Simulation summary

Within HSEsol, a freestanding sheet of GeS (germanium monosulfide) (in-plane strain: -0.5%, biaxial) is found to have a computed smallest direct gap of 2.575 eV.

Within DFT (PBEsol), HfZrCN (P3m1) (-2.4% uniaxial strain along [1-100]) is found to have a volume of 11.9 Å³ per atom.

Within PBE+U, Co1 Cr1 Ge1 O4 (Pnma) is found to have a volume of 12.0 Å³ per atom.

Within SevenNet-0 (machine-learned potential), As1 In4 P2 Sb1 (P$\bar{4}$2m) is found to have a volume of 29.6 Å³ per atom.

Mo3 Nb1 W1 (Fmm2) was studied in DFT (PBEsol), where its volume equals 15.8 Å³ per atom.

Fe2Se3O9 (P63/m) was studied in mBJ (remark: not the ground state), where its net magnetic moment equals 0.71 μB per atom.

Within SevenNet-0 (machine-learned potential), C4 Ge1 Si4 Sn1 (R3m) (-0.8% isotropic strain within the (0001) plane) is found to have an energy relative to the unstrained cell of 1.457 meV/atom and a mean in-plane stress, positive in tension of -2.168 GPa.

N2 O3 Zr3 (Cmcm) (-1.2% isotropic strain within the (001) plane) was studied in DFT (PBE), where its longest distance from O to its first shell of neighbours equals 2.348 Å and its strain normal to the (001) plane equals 0.872 %.

Within DFT (PBE), Al1 Ga1 In1 P3 (Imm2) (+3% biaxial strain in (001), no Poisson relaxation) is found to have a mean distance to the nearest neighbour of 2.471 Å, a shortest distance from Al to its first shell of neighbours of 2.441 Å and a longest distance from Al to its first shell of neighbours of 2.449 Å.

K1 La1 O6 Ta2 (P4/mmm) was studied in DFT (LDA), where its density of states within about 0.2 eV of the Fermi level equals 0.272 states/eV per atom.

Within DFT (r2SCAN), HfTiO$_4$ (hafnium titanate) (Pmc2$_1$) is found to have a lattice constant a of 3.860 Å, a lattice constant b of 9.331 Å, a lattice constant c of 6.134 Å, a density of 4.364 g/cm³, a mean distance to the nearest neighbour of 1.893 Å and a shortest distance from Hf to its first shell of neighbours of 1.917 Å. In experiments on HfTiO4 (Pbcn), the density is 7.21 g/cm³.

Within DFT (PBE), Cd8 Cs1 Na1 Sb6 (Pmmm) is found to have a density of 5.785 g/cm³, a mean distance to the nearest neighbour of 3.058 Å, a lattice constant a of 4.769 Å, a lattice constant b of 9.534 Å, a lattice constant c of 11.27 Å and a mean distance from the Sb site to its first shell of neighbours of 2.986 Å.

Hf1 Mo1 N1 (P3m1) was studied in PW91, where its density of states within about 0.2 eV of the Fermi level equals 0.306 states/eV per atom and its mean Fermi velocity equals 5.774 10⁵ m/s.

Within DFT (PBEsol), alpha-germanium nitride (uniaxial [0001] strain of +2.4%) is found to have a mean transverse strain of -0.605 %.

Within SevenNet-l3i5+D3(BJ) (machine-learned potential), NaSi (sodium silicide) (C2/c) (+2.4% isotropic strain within the (001) plane) is found to have an energy relative to the unstrained cell of 2.784 meV/atom and a mean in-plane stress, positive in tension of 0.810 GPa.

Within GFN1-xTB (tight binding), Ga1 In1 N2 (P3m1) (-1% isotropic strain within the (10$\bar{1}$0) plane) is found to have a lowest optical phonon at the zone centre (negative if imaginary) of 77.50 cm⁻¹.

AuPdSn2 (P-31m) was studied in DFT (LDA) (remark: doubtful: it includes the strain energy of another functional's geometry), where its formation energy equals -0.39 eV per atom.

Cr1 F1 O4 Te1 (C2/c) was studied in DFT (r2SCAN), where its net magnetic moment equals 0.00 μB per atom.

N8 Pb1 Si5 (F$\bar{4}$3m) was studied in DFT (PBEsol), where its hole mass (harmonic mean over directions) equals 0.985 m_e.

Within DFT (PBE), rock-salt lithium fluoride is found to have a computed band gap of 9.88 eV. Measurements on it find a band gap of 13.6 eV (direct, at zone centre).

Ba2 O6 Sn1 Zr1 (P4/mmm) (+1% strain along the [100] axis, no transverse cell relaxation) was studied in DFT (PBEsol), where its energy relative to the unstrained cell equals 1.125 meV/atom and its uniaxial stress, positive in tension equals 2.869 GPa.

Within PET-MAD-S 1.6 (machine-learned potential), Mg3 S6 W1 (Fm$\bar{3}$m) is found to have a volume of 21.4 Å³ per atom.

Within DFT (r2SCAN), TlGaTe$_2$ (thallium gallium telluride) (I4/mcm) is found to have a density of 6.922 g/cm³, a mean distance to the nearest neighbour of 2.853 Å, a lattice constant a of 8.589 Å, a lattice constant c of 6.885 Å and a mean distance from the Te site to its 2 nearest neighbours of 2.656 Å. When it is measured, a = 8.43, c = 6.858 Å (TlSe type, 298 K, X-ray powder diffraction).

Mo1 O9 W2 (Cmmm) (+0.5% isotropic strain within the (001) plane) was studied in MACE-MPA-0 (machine-learned potential), where its energy relative to the unstrained cell equals 0.990 meV/atom and its mean in-plane stress, positive in tension equals 2.010 GPa.